Calculated properties

| Formula | Symmetry | System | Theory | Remark | Result |
|---|---|---|---|---|---|
| cubic BaSiF₆(110) slab | No. 225 | 15.1 Å slab | rev-vdW-DF2 | - | electron affinity (EA) 2.8 eV |
| trigonal CaMg₅P₄(112̄0) slab | No. 164 | 8.4 Å slab | r2SCAN meta-GGA | - | VBM depth below vacuum 4.5 eV |
| monoclinic Mg₁₅ReC₂₄ | No. 8 | - | DFT (PBEsol) | - | calculated HOMO-LUMO energy gap ΔE_HL 0.000 eV |
| Hf2Ta2Se7Te | Pm | - | rev-vdW-DF2 | - | average DOS within approximately ±0.4 eV of the Fermi level 0.384 states/eV per atom |
| orthorhombic Zn₂Cl₃Br | No. 25 | substitutional Sb impurity at the Zn site (next to 2 Br and 2 Cl), 1 of 8 replaced | r2SCAN+D3(BJ)-ATM | - | cell spin magnetic moment 1 Bohr magnetons; highest spin moment of any atom 0.406 Bohr magnetons |
| rhombohedral CaAuAl₄Ge₂ | No. 166 | - | r2SCAN+SOC | - | average DOS within approximately ±0.4 eV of the Fermi level 0.190 states/eV per atom |
| monoclinic MnBiS₂Br(100) slab | No. 12 | 18.7 Å slab | r2SCAN meta-GGA | not the ground state | electron affinity (EA) 3.8 eV |
| orthorhombic CsRbK₂Lu₄P₄O₂ | No. 38 | - | DFT (PBEsol) | - | calculated band gap 0.0 eV |
| SrCa2MgAu4 | R-3m | (10-10) surface, 5.7 Å film | r2SCAN+D3(BJ)-ATM | doubtful | average DOS within approximately ±0.2 eV of the Fermi level 0.599 states/eV per atom |
| tetragonal Sr₂CuO₂Cl₂ | No. 139 | neutral Sr monovacancy, pure-element reservoirs, 35-atom supercell | r2SCAN meta-GGA | - | ΔE_f 7.3 eV |
| hexagonal Ca₃Mg₄(0001) slab | No. 176 | 5.4 Å slab | r2SCAN meta-GGA | - | surface energy per unit area 0.6 J m-2 |
| monoclinic Zr₂TiMoSe₈ | No. 12 | sheet, 2-layer slab | r2SCAN+rVV10 | - | energy of cleavage 0.4 J m-2 |
| monoclinic Ca₃Ni₂Sn₄ | No. 12 | - | MACE-MPA-0 (machine-learned potential) | - | V/N 24 Å³ per atom |
| monoclinic FeIr₂Ni₈(001) slab | No. 12 | 10.9 Å slab | r2SCAN meta-GGA | - | surface energy per unit area 2.8 J m-2 |
| trigonal Pd₇Cu₄Ga | No. 164 | - | HSE06 hybrid DFT | - | average DOS within approximately ±0.4 eV of the Fermi level 0.280 states/eV per atom |
| monoclinic Ba₂SnBi₂ | No. 9 | substitutional Sr impurity at the Ba site (7-fold site), 1 of 12 replaced | r2SCAN meta-GGA | - | substitution energy 0.3 eV |
| tetragonal Cr₃Al₄ | No. 139 | neutral Cr monovacancy (8-fold site), Cr-rich environment, 35 atoms per supercell | rMS-RPBEl | doubtful: it includes the strain energy of another functional's geometry | ΔE_f 1.2 eV |
| monoclinic Cd₂Sn₃ZnO₆ | No. 8 | neutral Cu interstitial defect, simulation box of 24 atoms | HSE06+D3(BJ) | - | calculated HOMO-LUMO energy gap ΔE_HL 0.000 eV |
| tetragonal IrCo₅Ni | No. 107 | - | BEEF-vdW | - | calculated band gap 0.0 eV |
| CaCl₂ | - | (101) film, about 14 Å thick, with iodine in place of the outermost chlorine | DFT (PBEsol) | - | calculated lowest direct band-gap energy E_dir 3.804 eV |
| rock-salt YSb(001) slab | - | 18.4 Å slab | HSE12 | doubtful: it includes the strain energy of another functional's geometry | surface energy per unit area 0.6 J m-2 |
| orthorhombic Sr₂Zn₃O₅ | No. 71 | neutral O monovacancy (site 3 of 3), simulation box of 50 atoms | HSEsol | - | calculated largest E_g near the Fermi energy 1.376 eV; calculated HOMO-LUMO energy gap ΔE_HL 1.376 eV |
| rhombohedral Bi₂SSe₂ | No. 160 | sheet, layer count 1 | DFT-LDA | doubtful | electron affinity (EA) 5.6 eV |
| tetragonal Ti₄AgAl₅ | No. 123 | - | EAM (force field) | - | V/N 17 Å³ per atom |